Formula & System & Functional & Remark & Result \\
\hline
vacant O site in a stack of non-crystalline HfO$_2$ between TaN(001) contacts with 4.8×10¹⁴ more O atoms per cm² & 7.9 Å from the electrode's outer plane at interface 1, in the amorphous HfO2, at a site bonded to 4 Hf, 8.0×10¹³ per cm² & r²SCAN & one site in one model; only metastable here; not checked against measurements & defect formation energy at the electrode Fermi level, referenced to O$_2$ molecules 6.18 eV; oxygen scavenging energy of this site, with the O filling an existing N vacancy of the electrode (negative = favorable) 4.27 eV; energy to move O from this site to the nearer interface (negative if favorable) 2.72 eV \\
Hf-site La in O-enriched W(110)/m-HfO$_2$(010)/W(110) (+5.6 O/nm²) & 10.6 Å from the electrode's outer plane at interface 2, in the monoclinic HfO2, at a site bonded to 7 O, 9.4×10¹³ per cm² & HSE06 & one site in one model; includes a wider rearrangement of the stack; a hybrid's energy for a metal is a doubtful reference; not checked against measurements & formation energy at the electrode Fermi level, referenced to dhcp La and hcp Hf 1.21 eV \\
Al substituting for N in a TiN(001)/monoclinic HfO$_2$(010)/TiN(001) stack carrying 7.5 extra O atoms per nm² & in the electrode's outer plane at interface 1, at a site bonded to 5 Ti, 9.4×10¹³ per cm² & PBEsol & one site in one model; the defect moves or rebonds away from this site; includes another atom's leaving its site; includes a wider rearrangement of the stack; not checked against measurements & formation energy at the electrode's Fermi level (against fcc Al and N2 molecules) -3.23 eV \\
N replacing O in the W(110) / a-Al$_2$O$_3$ / W(110) stack with 6.2 O atoms per nm² in excess & 1.2 Å from the electrode's outer plane at interface 1, at a site bonded to 1 Al + 3 W, 8.8×10¹³ per cm² & HSE06 & one site in one model; not checked against measurements & defect formation energy at the electrode Fermi level, referenced to N$_2$ and O$_2$ molecules 1.96 eV \\
interstitial O in a TiN(001)/m-ZrO$_2$(010)/TiN(001) stack with an excess of 5.5 O per nm² & 2.4 Å inside the electrode from interface 1, 9.2×10¹³ per cm² & LAK & one site in one model; the defect moves or rebonds away from this site; not checked against measurements & defect formation energy at the electrode Fermi level, referenced to O$_2$ molecules -0.69 eV \\
Hf-site Al in O-enriched Mo(110)/m-HfO$_2$(010)/Mo(110) (+5.6 O/nm²) & 10.6 Å from the electrode's outer plane at interface 2, in the monoclinic HfO2, at a site bonded to 7 O, 9.4×10¹³ per cm² & r²SCAN & one site in one model; not checked against measurements & E^f with the electron chemical potential at the electrode Fermi level, referred to elemental fcc Al and hcp Hf 2.35 eV \\
F at an interstitial site in a stack of orthorhombic Hf$_{0.5}$Zr$_{0.5}$O$_2$ between two W(001) contacts & 1.9 Å from the electrode's outer plane at interface 1, 7.5×10¹³ per cm² & r²SCAN & one site in one model; not checked against measurements & defect formation energy at the electrode Fermi level, referenced to F$_2$ molecules -4.71 eV \\
H replacing O in amorphous HfO$_2$ between platinum (111) electrodes & 1.9 Å from the electrode's outer plane at interface 1, at a site bonded to 2 Hf + 1 Pt, 9.9×10¹³ per cm² & PBEsol & one site in one model; the defect moves or rebonds away from this site; includes a wider rearrangement of the stack; its own relaxation would lower it; not checked against measurements & defect formation energy at the electrode Fermi level, referenced to H$_2$ and O$_2$ molecules 1.62 eV \\
Cl substituting for O in an orthorhombic Hf$_{0.5}$Zr$_{0.5}$O$_2$ stack between TiN(111) electrodes with 5.6 nm⁻² excess O & 7.3 Å from the electrode's outer plane at interface 1, in the orthorhombic Hf0.5Zr0.5O2, at a site bonded to 2 Hf + 1 Zr, 6.3×10¹³ per cm² & r²SCAN & one site in one model; not checked against measurements & defect formation energy at the electrode Fermi level, referenced to Cl$_2$ and O$_2$ molecules 5.63 eV \\
interstitial H in a stack of amorphous HfO2 and amorphous SiO2 between TiN(001) electrodes with 1.7 more O per nm² & 10.9 Å from the electrode's outer plane at interface 1 (with the amorphous HfO2) and 1.4 Å from the boundary between the oxides, in the amorphous HfO2, 8.6×10¹³ per cm² & HSE06 & one site in one model; includes a wider rearrangement of the stack; only one void was searched; not checked against measurements & defect formation energy at the electrode Fermi level, referenced to H$_2$ molecules 0.61 eV \\
La on Mo's site in a stack of amorphous Al2O3 between Mo(110) electrodes & 0.8 Å from the electrode's outer plane at interface 1, at a site bonded to 3 Al + 10 Mo, 8.9×10¹³ per cm² & HSE06 & one site in one model; includes a wider rearrangement of the stack; a hybrid's energy for a metal is a doubtful reference; not checked against measurements & formation energy at the electrode's Fermi level (against double hcp La and bcc Mo) 0.56 eV \\
interstitial O in a stack of monoclinic HfO2(001) between Ti3AlC(001) electrodes & 7.6 Å from the electrode's outer plane at interface 1, in the monoclinic HfO2, 7.5×10¹³ per cm² & r²SCAN & one site in one model; the defect moves or rebonds away from this site; a lone defect's would differ; far spins add noise; only one void was searched; not checked against measurements & defect formation energy at the electrode Fermi level, referenced to O$_2$ molecules -4.90 eV \\